| Compound | Case | Theory | Remark | Electron-impact TICS at 70 eV [Å²] | Electron-impact TICS at 100 eV [Å²] | Electron-impact TICS at 200 eV [Å²] | Electron-impact TICS at 500 eV [Å²] | Electron-impact TICS at 1000 eV [Å²] |
|---|---|---|---|---|---|---|---|---|
| gaseous GaCl(OH2) | name: aquachlorogallium | binary-encounter-Bethe (BEB) theory on Hartree-Fock orbitals with an ωB97M-V threshold | not checked against measurements | 8.77 | 8.52 | 6.86 | 4.21 | 2.63 |
| gaseous Te(OMe) | name: methoxotellurium | binary-encounter-Bethe (BEB) theory on Hartree-Fock orbitals with an ωB97M-V threshold | not checked against measurements | 9.15 | 8.72 | 6.76 | 3.90 | 2.35 |
| gaseous InBr | name: indium monobromide | binary-encounter-Bethe (BEB) theory on Hartree-Fock orbitals with an ωB97M-V threshold | not checked against measurements | 8.54 | 8.03 | 6.21 | 3.67 | 2.24 |
| gaseous SbHBr | name: bromohydridoantimony | binary-encounter-Bethe (BEB) theory on Hartree-Fock orbitals with an ωB97M-V threshold | not checked against measurements | 9.15 | 8.35 | 6.04 | 3.30 | 1.94 |
| gaseous GaH2(OiPr) | name: dihydrido(isopropoxo)gallium | binary-encounter-Bethe (BEB) theory on Hartree-Fock orbitals with an ωB97M-V threshold | not checked against measurements | 13.0 | 12.9 | 10.5 | 6.43 | 4.00 |
| gaseous LaOF | name: fluorooxolanthanum | binary-encounter-Bethe (BEB) theory on Hartree-Fock orbitals with an ωB97M-V threshold | not checked against measurements; Hartree-Fock's electronic state may differ from DFT's | 8.04 | 8.10 | 6.80 | 4.19 | 2.58 |
| gaseous SiH2(SH) | name: dihydrido(sulfanyl)silicon | binary-encounter-Bethe (BEB) theory on Hartree-Fock orbitals with an ωB97M-V threshold | not checked against measurements | 8.22 | 7.60 | 5.58 | 3.08 | 1.82 |
| gaseous [LiI]2 | name: lithium iodide dimer | binary-encounter-Bethe (BEB) theory on Hartree-Fock orbitals with an ωB97M-V threshold | not checked against measurements | 14.1 | 12.6 | 8.93 | 4.83 | 2.83 |
| gaseous MoOS2 | name: oxodisulfidomolybdenum | binary-encounter-Bethe (BEB) theory on Hartree-Fock orbitals with an ωB97M-V threshold | not checked against measurements; Hartree-Fock's electronic state may differ from DFT's | 12.6 | 12.1 | 9.48 | 5.53 | 3.34 |
| gaseous Te(OH)(OEt) | name: ethoxo(hydroxo)tellurium | binary-encounter-Bethe (BEB) theory on Hartree-Fock orbitals with an ωB97M-V threshold | not checked against measurements | 12.9 | 12.6 | 10.1 | 6.00 | 3.65 |
| gaseous PH2(NCO) | name: (isocyanato)phosphine | binary-encounter-Bethe (BEB) theory on Hartree-Fock orbitals with an ωB97M-V threshold | not checked against measurements | 7.86 | 7.79 | 6.33 | 3.79 | 2.31 |
| gaseous V(O)Me | name: methyloxovanadium | binary-encounter-Bethe (BEB) theory on Hartree-Fock orbitals with an ωB97M-V threshold | not checked against measurements; Hartree-Fock's electronic state may differ from DFT's | 8.31 | 8.23 | 6.81 | 4.16 | 2.57 |
| gaseous AlMe2(NHtBu) | name: (tert-butylamido)dimethylaluminium | binary-encounter-Bethe (BEB) theory on Hartree-Fock orbitals with an ωB97M-V threshold | not checked against measurements | 21.8 | 21.1 | 16.6 | 9.63 | 5.81 |
| gaseous YH2(NH2) | name: amidodihydridoyttrium | binary-encounter-Bethe (BEB) theory on Hartree-Fock orbitals with an ωB97M-V threshold | not checked against measurements; Hartree-Fock's electronic state may differ from DFT's | 8.49 | 8.03 | 6.17 | 3.55 | 2.14 |
| gaseous Sn(OH)(dmamp) | name: (1-dimethylamino-2-methyl-2-propoxo)(hydroxo)tin | binary-encounter-Bethe (BEB) theory on Hartree-Fock orbitals with an ωB97M-V threshold | not checked against measurements | 24.1 | 23.7 | 19.1 | 11.3 | 6.88 |
| gaseous SiF3(NEtMe) | name: (ethylmethylamino)trifluorosilane | binary-encounter-Bethe (BEB) theory on Hartree-Fock orbitals with an ωB97M-V threshold | not checked against measurements | 13.8 | 14.1 | 12.0 | 7.50 | 4.66 |
| gaseous Si(NCO)2 | name: bis(isocyanato)silicon | binary-encounter-Bethe (BEB) theory on Hartree-Fock orbitals with an ωB97M-V threshold | not checked against measurements | 10.5 | 10.6 | 8.83 | 5.41 | 3.34 |
| gaseous SeCl(OMe) | name: chloro(methoxo)selenium | binary-encounter-Bethe (BEB) theory on Hartree-Fock orbitals with an ωB97M-V threshold | not checked against measurements | 11.0 | 10.7 | 8.42 | 4.92 | 2.97 |
| gaseous As(OEt) | name: ethoxoarsenic | binary-encounter-Bethe (BEB) theory on Hartree-Fock orbitals with an ωB97M-V threshold | not checked against measurements | 10.5 | 10.1 | 8.01 | 4.69 | 2.84 |
| gaseous PH2(NEtMe) | name: (ethylmethylamino)phosphine | binary-encounter-Bethe (BEB) theory on Hartree-Fock orbitals with an ωB97M-V threshold | not checked against measurements | 14.5 | 14.0 | 11.0 | 6.36 | 3.83 |
| gaseous Me-amd | name: the neutral radical of the N,N'-dimethylacetamidinato ligand | binary-encounter-Bethe (BEB) theory on Hartree-Fock orbitals with an ωB97M-V threshold | not checked against measurements | 13.4 | 13.2 | 10.7 | 6.37 | 3.88 |
| gaseous ZnCl(OtBu) | name: (tert-butoxo)chlorozinc | binary-encounter-Bethe (BEB) theory on Hartree-Fock orbitals with an ωB97M-V threshold | not checked against measurements | 17.1 | 17.0 | 14.0 | 8.58 | 5.33 |
| gaseous SnMeCl2 | name: dichloro(methyl)tin | binary-encounter-Bethe (BEB) theory on Hartree-Fock orbitals with an ωB97M-V threshold | not checked against measurements | 12.8 | 12.2 | 9.28 | 5.26 | 3.14 |
| gaseous AlHF | name: fluorohydridoaluminium | binary-encounter-Bethe (BEB) theory on Hartree-Fock orbitals with an ωB97M-V threshold | not checked against measurements | 4.36 | 4.20 | 3.34 | 1.99 | 1.22 |
| gaseous ZnEt(OEt) | name: ethoxo(ethyl)zinc | binary-encounter-Bethe (BEB) theory on Hartree-Fock orbitals with an ωB97M-V threshold | not checked against measurements | 15.0 | 14.9 | 12.4 | 7.65 | 4.78 |
| gaseous FeBr(CO) | name: bromo(carbonyl)iron | binary-encounter-Bethe (BEB) theory on Hartree-Fock orbitals with an ωB97M-V threshold | not checked against measurements; Hartree-Fock's electronic state may differ from DFT's | 9.39 | 9.23 | 7.58 | 4.68 | 2.91 |
| gaseous AlH2(SMe) | name: dihydrido(methanethiolato)aluminium | binary-encounter-Bethe (BEB) theory on Hartree-Fock orbitals with an ωB97M-V threshold | not checked against measurements | 10.5 | 9.79 | 7.30 | 4.08 | 2.42 |
| gaseous FeI2(CO)4 | name: tetracarbonyldiiodoiron | binary-encounter-Bethe (BEB) theory on Hartree-Fock orbitals with an ωB97M-V threshold | not checked against measurements; Hartree-Fock's electronic state may differ from DFT's | 22.3 | 21.8 | 17.6 | 10.7 | 6.59 |
| gaseous Se(NCO)2 | name: bis(isocyanato)selenium | binary-encounter-Bethe (BEB) theory on Hartree-Fock orbitals with an ωB97M-V threshold | not checked against measurements | 11.1 | 11.2 | 9.34 | 5.71 | 3.52 |
| gaseous Ti(SiH3)4 | name: tetrakis(silyl)titanium | binary-encounter-Bethe (BEB) theory on Hartree-Fock orbitals with an ωB97M-V threshold | not checked against measurements; Hartree-Fock's electronic state may differ from DFT's | 22.2 | 20.6 | 15.3 | 8.55 | 5.07 |
| gaseous RuO2I | name: iododioxoruthenium | binary-encounter-Bethe (BEB) theory on Hartree-Fock orbitals with an ωB97M-V threshold | not checked against measurements; Hartree-Fock's electronic state may differ from DFT's | 11.0 | 10.8 | 8.80 | 5.31 | 3.26 |
| gaseous PMe2(OtBu) | name: (tert-butoxy)dimethylphosphine | binary-encounter-Bethe (BEB) theory on Hartree-Fock orbitals with an ωB97M-V threshold | not checked against measurements | 20.9 | 20.5 | 16.2 | 9.52 | 5.77 |